formula  symmetry  case  functional  remark  net magnetic moment [μB/atom]
Ru2Co3Ni  P3m1  (11-20) facet, film 7.8 angstroms in thickness  DFT (r2SCAN)  -  1.1
Ca2FeO3Br  P4/nmm  freestanding sheet, N = 2 layers  r²SCAN+rVV10  not the ground state  0.7
MnFeB3  Cmcm  (001) facet, film 7.4 angstroms in thickness  DFT (r2SCAN)  -  0.8
AgRh5Co6Al4  Cm  -  DFT-PBEsol  -  0.7
MnCuGa  -  (11-20) thin film, approximately 8 Å thick, with Li on the outermost Cu sites  DFT (r2SCAN)  -  1.2
RhCo2Pt  I-4m2  -  hybrid DFT (HSE06)  -  1.4
Ir2PtCo3  P4/mmm  -  DFT (r2SCAN)  -  1.4
Fe2PtNi  R-3m  (11-20) facet, film 7.8 angstroms in thickness  DFT (r2SCAN)  -  1.8